With r2SCAN, we obtain for the (010) face of cadmium beryllium gallium sulfide (Cd₂₇Be₆Ga₂S₃₅) (No. 1) a surface energy γ of 0.6 J/m^2.

Calculations on the (100) face of lead nickel sulfide (Pb₁₅NiS₃₂) (No. 5) (NSP calculation) with r2SCAN yield a surface energy γ of 0.3 J/m^2.

Calculations on the (001) face of gallium aluminum oxide (GaAlO₃) (No. 33) with r2SCAN (remark: may be polar) yield a surface energy γ of 1.6 J/m^2.

With r2SCAN, we obtain for the (010) face of potassium copper titanium sulfide (KCuTiS₃) (No. 63) a surface energy γ of 0.3 J/m^2.

Calculations on the (201) face of tetragonal Y₂Ge₂O₇ with r2SCAN (remark: perhaps lowered by a distortion) yield a surface energy γ of 1.4 J/m^2.

Calculations on the (130) face of K-Mg-Sn compound K₂MgSn (No. 63) with r2SCAN yield a surface energy γ of 0.3 J/m^2.

With r2SCAN+rVV10, we obtain for the (12-1) surface of AsS2 (P21) a surface energy γ of 0.2 J/m^2.

With r2SCAN, we obtain for the (11-22) face of Ho-Sc-Re-Os compound HoScRe₃Os (No. 186) a surface energy γ of 2.6 J/m^2.

With r2SCAN+rVV10, we obtain for the (010) face of B₅As₃S₃ (No. 9) a surface energy γ of 1.1 J/m^2.

With r2SCAN+D3, we obtain for the (001) face of Nb₂Sb₃S₄ (No. 11) a surface energy γ of 0.3 J/m^2.

Calculations on the (0001) surface of CaZr4Al2C3 (P-3m1) with r2SCAN yield a surface energy γ of 1.0 J/m^2.

With r2SCAN, we obtain for the (20-21) face of Hf-V-Re compound Hf₂V₃Re (No. 194) a surface energy γ of 2.8 J/m^2.